Q: What does r2SCAN give for an O atom (of a hydroxyl; neighbours Zn at 1.99 Å (which has 4 O), Ga at 2.07 Å (5 O), In at 2.22 Å (3 O); H at 0.970 Å; 0.97 Å from the defect) at interstitial H (charge -1; as a hydroxyl; nearest metals Zn at 2.5 Å, Ga at 2.6 Å, In at 2.7 Å, Zn at 2.8 Å and Ga at 3.0 Å) in low-density amorphous InGaZnO4 (5.53 g/cm³) (remark: such values missed their lab check; a learned potential made the glass; the structure isn't a minimum in HSE06; metals trap two of the electrons, and in HSE06 such forms are almost never as stable as charge +1; includes a lasting rearrangement of the glass)?
A: The C_Q(¹⁷O) is -6.46 MHz and the electric field gradient asymmetry parameter is 0.27.

Task: estimate the DD-r²SCAN result for the point defect Mn_Hf in monoclinic hafnium oxide (in its lowest form at each charge) (remark: the supercell may bias an open shell's anisotropy; not checked against measurements).
Answer: algebraically smallest eigenvalue of P_ij, the elastic dipole tensor, in the -1 charge state with E_F at the valence-band edge (positive if the crystal expands) -6.1 eV, intermediate principal value of the elastic dipole tensor (positive = expansive) for charge state -1, Fermi level at the VBM 1.1 eV and most positive principal value of the elastic dipole tensor for charge state -1, Fermi level pinned at the VBM (positive for an expansive defect) 1.9 eV

Task: estimate the r2SCAN result for an In atom (bonded to 5 O; to 6 O without the defect; 2.88 Å from the defect) at an O vacancy holding one H (charge +1; as H on metal; the missing O was bonded to 4 In; nearest metals In at 1.9 Å, In at 2.2 Å, In at 2.5 Å, Zn at 2.9 Å and In at 2.9 Å) in non-crystalline In-Zn oxide of metal composition In:Zn = 1:2 (remark: not checked against measurements; a learned potential made the glass; without the cell's charged background, about 0.2 eV higher per unit of positive charge; with the core hole its sign may differ).
Answer: initial-state ΔBE(In 1s) vs. the In mean in the defect-free film 0.03 eV and In 1s BE shift (initial state only, same atom, defective minus pristine) -0.12 eV

Task: estimate the rev-vdW-DF2 result for the reaction SiCl* + H* → HCl* + Si* on Ni-terminated δ-Ni2Si(100) (axes b < a < c) (remark: not checked against measurements; the surface itself rearranges).
Answer: reaction energy for separately adsorbed reactants and products 0.86 eV

Q: What does rev-vdW-DF2 give for the reaction Al(N(CH3)2)(EtCp)* → Al(N(CH3)2)* + (EtCp)* on Al-terminated RuAl(100)?
A: The transition-state Al–C bond length for the bond being broken is 2.51 Å, the imaginary frequency of the transition state (magnitude, rigid slab) is 47 cm⁻¹, the total net Bader charge of the adsorbed species in the TS geometry is -0.93 e and the ZPE correction to E_a,fwd is -0.06 eV.

Task: estimate the r²SCAN+rVV10//rev-vdW-DF2 result for the reaction Ta((CH3)3CN)(N(CH3)2)3(g) + 2/3 Si3H8(g) → TaSi2(s) + CH3C(CH2)CH3(g) + 2 CH3NCH2(g) + 2 HCN(g) + 37/6 H2(g) (remark: this method missed its lab check, putting depositions too far uphill).
Answer: reaction energy (electronic) 7.05 eV, Gibbs free energy change at 200 °C for gaseous reactants and products each at 1 bar -0.18 eV, Gibbs free energy change at 300 °C for gaseous reactants and products each at 1 bar -1.44 eV and Gibbs free energy change at 400 °C for gaseous reactants and products each at 1 bar -2.71 eV

Task: estimate the ωB97M-V/SMD//B3LYP-D4 with 12 explicit outer waters plus a DLPNO-CCSD(T) correction found without them result for the reaction [Ir(OH)(H2O)5]²⁺ ⇌ [Ir(OH)2(H2O)4]⁺ + H⁺ in aqueous solution (remark: the same calculation in ωB97M-V/SMD missed its lab check; the method's mean absolute error on like measurements is 1.9 log units).
Answer: −log K_a at 25 °C 3.4

Q: What does rev-vdW-DF2 with HSE06 band edges give for the point defect Y_Si in GeSi3 in P-4m2, #115 (an ordered alloy, on the 2g site with 2 Si + 2 Ge neighbours at a mean 2.38 Å, with the pure elements as reservoirs) (remark: not converged with the cell's size; not checked against measurements)?
A: The defect formation energy E^f for a mid-gap Fermi level is 1.87 eV and the favoured charge state with the Fermi energy at the middle of the band gap is -1 e.

Task: estimate the a collision-limit estimate on ωB97M(2)//PBE0-D3(BJ) result for the gas-phase reaction MgCl(NHtBu) → MgCl + NHtBu (remark: not checked against measurements).
Answer: log₁₀ of the upper-bound high-pressure-limit rate coefficient in s⁻¹ at 200 °C -16.3, log₁₀ of the upper-bound high-pressure-limit rate coefficient in s⁻¹ at 300 °C -10.2 and log₁₀ of the upper-bound high-pressure-limit rate coefficient in s⁻¹ at 400 °C -5.9

Task: estimate the r²SCAN + spin-orbit coupling + Boltzmann transport with a constant mean free path result for B2 AuZn in Pm-3m (r2SCAN structure) (remark: not checked against measurements; the lattice has imaginary phonons at 295 K in one or more functionals).
Answer: Δρ_⊥/ρ_0 (orbital, averaged over three axes, Bλ = 100 T·nm) 0.33 %, Δρ_⊥/ρ_0 (orbital, averaged over three axes, Bλ = 1000 T·nm) 15 %, longitudinal orbital magnetoresistance Δρ/ρ at Bℓ = 100 T nm, averaged over three axes 0.16 % and longitudinal orbital magnetoresistance Δρ/ρ at Bℓ = 1000 T nm, averaged over three axes 6.6 %

Task: estimate the PBE0-D3(BJ)//ωB97X-D3(BJ) result for the loss of F⁻ from RuFCl3 on gas-phase electron attachment to leave neutral RuCl3 (remark: not checked against measurements; a ground state's spin is unsure).
Answer: thermochemical threshold at 0 K -0.10 eV

Q: What does ωB97X-D3(BJ) give for gaseous IrO2⁺ (singlet, cation of: iridium dioxide)?
A: The charge on the Ir atom from Hirshfeld population analysis (HPA) is 1.13 e and the charge on each oxygen atom by Hirshfeld partitioning is -0.07 e.

Q: What does B3LYP-D4/C-PCM with 12 explicit outer waters give for [Co(CH2N5)(H2O)5]²⁺ dissolved in water (octahedral, quintet, ligand bound by 1 ring N; ligand, in any protonation state: 5-aminotetrazolate) (remark: a ligand is largely a radical, so the oxidation state is only formal)?
A: The mean coordination bond length ⟨Co–N(ring)⟩ is 2.212 Å, the average cobalt–water bond length is 2.130 Å, the H-bond count with outer waters (solute as donor) is 10 and the H-bond count with outer waters (solute as acceptor) is 3.

Task: estimate the ωB97X-D3(BJ) result for the gas-phase reaction MoO2Br2 + Si(CH3)(OSiH3)3 → MoO(OSi(OSiH3)3)(CH3)Br2 (second reactant: a molecular model of a methyl; surface modeled: a low-k organosilicate).
Answer: molar reaction entropy Δ_rS at T = 298 K and p = 1 bar -195.4 J/(mol K) and ΔZPE of reaction 5.9 kJ mol⁻¹

Task: estimate the scalar-relativistic ωB97M-V result for the Ar–Sb pair (neutral atoms, isolated) (lowest electronic state found, relative to the separate atoms) (remark: not checked against measurements).
Answer: V(r = 0.6 Å) 977.5 eV, V(r = 0.7 Å) 582.6 eV, V(r = 0.8 Å) 362.9 eV, V(r = 0.9 Å) 237.9 eV, V(r = 1 Å) 161.5 eV and V(r = 1.1 Å) 111.8 eV

Task: estimate the r2SCAN result for an O atom (bonded to 1 Ga and 3 Zn; 3.41 Å from the defect) at an O vacancy (charge 0; the missing O was bonded to 1 Ga and 2 Zn; nearest metals Zn at 1.4 Å, Ga at 1.5 Å, Zn at 2.2 Å, Ga at 3.2 Å and Ga at 3.5 Å) in non-crystalline Ga-Zn oxide of metal composition Ga:Zn = 1:2 (remark: such values missed their lab check; a learned potential made the glass).
Answer: C_Q(¹⁷O) 2.61 MHz and electric field gradient asymmetry parameter 0.87

Q: What does r2SCAN give for a Hf atom (bonded to 5 O at 1.97 to 2.29 Å and 1 F at 2.10 Å; bonded to the added F; 3.0 Å into the monoclinic HfO2(010) from the electrode's outer plane) at interstitial F (2.6 Å into the monoclinic HfO2(010) from the electrode's outer plane) in a stack of (010)-oriented monoclinic HfO2 between two (001)-oriented TiN electrodes with O added at an areal density of 3.7 nm⁻² (remark: one small model of the interface; includes a wider rearrangement of the stack)?
A: The ground-state Bader charge of Hf is 2.72 e and the electron gain Δn at the core-hole site (bands within ~1 eV of E_F) is 0.27.

Q: What does ωB97M-V//r²SCAN+rVV10 give for the reaction O-H* + Hf(MeCp)2Me(OMe) → O-Hf(MeCp)2(OMe)* + CH4 (Hf(MeCp)2Me(OMe) = methoxo(methyl)bis(methylcyclopentadienyl)hafnium) at a full inhibitor layer of bis(dimethylamino)dimethylsilane (bound by SiMe2(NMe2)2 + H* → SiC4H12N* + C2H7N; 2.1 per nm²) on a-SiO2 with a surface OH coverage of 4.1 per nm² (1.45 nm² cell) (remark: not checked against measurements; one patch of a glass that a learned potential made; the slab has a lower form)?
A: The E_TS − E(separated reactants) is 0.56 eV, the E_TS − E_IS, with the adsorbed state as initial state (IS) is 1.61 eV, the E_TS(inhibited) − E_TS(uninhibited), each at its best site is 1.17 eV, the reaction energy before product desorption, relative to the separated reactants is -0.59 eV and the reaction energy from the separated reactants to the separated products is -1.33 eV.

Task: estimate the r²SCAN+rVV10 result for the reaction OH* + EtOH → OEt* + H2O (EtOH = ethanol) on TiN(111) terminated by a full O overlayer where the next N plane would sit, with one H per three O (0.93 nm² cell).
Answer: d_Ti-O (new bond, product state) 2.13 Å

Task: estimate the HSE06-D3(BJ)//r²SCAN+rVV10 with a ωB97M-V cluster correction result for the reaction Br* + H* → HBr(g) (recombinative desorption) at two bonded surface atoms (Ge-Br and Ge-H) on otherwise H-covered Ge(110) (1.36 nm² cell) (remark: r2SCAN+rVV10 missed its lab check on barriers).
Answer: forward activation energy 2.15 eV, activation energy of the reverse reaction starting from the adsorbed products 0.15 eV and energetic span of the reaction path, desorption included (largest rise from any state to a later one) 2.38 eV

Q: What does a collision-limit estimate on r²SCAN-D4//PBE0-D3(BJ) give for the gas-phase reaction ZnMe(iBu) → ZnMe + iBu (remark: not checked against measurements)?
A: The log₁₀ of the upper-bound high-pressure-limit rate coefficient in s⁻¹ at 200 °C is -10.9, the log₁₀ of the upper-bound high-pressure-limit rate coefficient in s⁻¹ at 300 °C is -5.7 and the log₁₀ of the upper-bound high-pressure-limit rate coefficient in s⁻¹ at 400 °C is -2.0.

Q: What does r²SCAN ΔSCF on r²SCAN+rVV10 geometries give for a B atom (in BCl2; bonded to 2 Cl, and to N of the surface) of the adsorbed product of the step N-H* + BCl3 → N-BCl2* + HCl on (0001) surface of β-Si3N4 with NH2 and NH coverages of 6.0 and 6.0 nm⁻² (coverage 0.67 per nm²) (remark: not checked against measurements; the product may have lower forms; less sure, as electrons probably drifted into a level that the hole pulls down)?
A: The ΔE_B(B 1s) relative to B bound to 3 Cl in BCl3(g) is -3.76 eV and the B 1s final-state shift (screening part only) vs. B bonded to 3 Cl in BCl3(g) is -1.30 eV.

Task: estimate the CCSD(T)//ωB97X-D3(BJ) result for the loss of F⁻ from RuH2F on gas-phase electron attachment to leave neutral RuH2 (remark: not checked against measurements; a species has a lower, rearranged form).
Answer: thermochemical threshold at 0 K 0.82 eV

Q: What does r2SCAN give for Sn diffusing by the vacancy mechanism in cobalt disilicide (CoSi2) in Fm-3m, #225 (on Si's site, paired with a vacancy of Si, rich limits set by the pure elements or spontaneous vacancies, ignoring other compounds) (remark: this method missed its lab check; a structure wasn't relaxed in its final electronic state; diffusion in real samples may be far faster)?
A: The activation energy for diffusion including vacancy formation in the cobalt-rich limit is 2.99 eV and the activation energy for diffusion including vacancy formation in the silicon-rich limit is 3.60 eV.

Q: What does r2SCAN give for an ordered alloy with Sc substituting for 1 of 6 Al atoms in aluminum nitride (AlN) in P63mc, #186 (wurtzite structure, neutral Al5ScN6 cell of symmetry P31m, in tension along [0001], other stresses relaxed)?
A: The tensile Cauchy stress σ at a strain of 15% is 36.5 GPa, the tensile Cauchy stress σ at a strain of 16% is 36.7 GPa and the tensile Cauchy stress σ at a strain of 17.5% is 36.0 GPa.

Task: estimate the harmonic transition-state theory on rev-vdW-DF2 result for the elementary step Al(CH3)2* + ScCl3* → Al(CH3)2Cl* + ScCl2* on Al/Sc-terminated Al3Sc(111) (remark: this method missed its lab check on barriers; the saddle is only one stage's, and another may be higher; DFT didn't follow the whole path).
Answer: log10(k_f/s⁻¹) at 200 °C, per site at unit coverages 1.0, log10(k_f/s⁻¹) at 300 °C, per site at unit coverages 2.9, log10(k_f/s⁻¹) at 400 °C, per site at unit coverages 4.3 and log10 of the reverse rate constant in s⁻¹ at 300 °C, per site at unit coverages 9.8

Q: What does CCSD(T)//ωB97X-D3(BJ) give for the gas-phase dissociation SiH2(OEt)2 → SiH(OEt)2 + H (remark: not checked against measurements)?
A: The bond dissociation energy (BDE) at 0 K is 4.07 eV.

Task: estimate the PBE0-D3(BJ) result for the gas-phase reaction Mo(C6H6)(CO)3 → Mo(CO)3 + C6H6 (remark: not checked against measurements).
Answer: heat of reaction, ΔH, at 298 K 250.0 kJ mol⁻¹ and molar reaction entropy at 298 K, 1 bar 169 J/(mol K)

Task: estimate the LC-ωPBE-D3(BJ)/SMD//B3LYP-D4 result for the aqueous cleavage of the Si-O bond of Si(OH)3-OAl(OH)2(H2O) (a cluster model of a silicate of Al) by F⁻ (3 further explicit waters, etchant at 1 mol/L, associative path) (remark: this method missed its lab check; the change with temperature is unreliable; the metal has fewer neighbors than in many solids, so may react far more easily than its film; the metal may hold too few waters; forms with a further bridge, which can be much lower, were left out).
Answer: log10(k_Eyring/s⁻¹) per bond at 80 °C with 1 mol/L etchant 2.6

Q: What does r²SCAN+rVV10//rev-vdW-DF2 give for the reaction cyclo[C(CH2CH3)CH2CH2CHCH]* → EtCpH* + H* on Ru(10-11) (EtCpH: 1-ethylcyclopentadiene) (remark: not checked against measurements)?
A: The reaction energy for separately adsorbed reactants and products is -0.74 eV.

Task: estimate the optB88-vdW//rev-vdW-DF2 result for the reaction Mo(cyclo[CCHCHCHCH])* → Mo* + cyclo[CCHCHCHCH]* on Mo(111) (remark: this method puts whole depositions too far uphill).
Answer: reaction energy for separately adsorbed reactants and products 0.18 eV

Task: estimate the ωB97M-V/SMD//B3LYP-D4 result for the fourth transition state in the aqueous cleavage of the Si-Si bond of Si(SiH3)F2-SiH3 (a cluster model of silicon) by HF2⁻ with NH4⁺ (3 further explicit waters, etchant at 1 mol/L, its parts already together, associative path; at this point: 2 H transfers).
Answer: IAO-derived charge of the silicon center 1.67 e and q_IAO(leaving Si) -0.26 e